DFT results

According to DD-r²SCANH, Cs$_2$Rb$_2$BeAsP (#160) (+0.75% biaxial strain in the (0001) plane) has a theoretical smallest direct gap of 2.311 eV.